With r2SCAN, we obtain for YPbH (#187) a unscreened plasma energy of free electrons of 5.13 eV, a least unscreened plasma energy over polarisations of 2.49 eV, a lowest plasmon of 8.37 eV, an interband onset of 1.04 eV, a sunlight absorbed by an opaque piece of 48 % and a daylight through a 10 nm film of 25 %.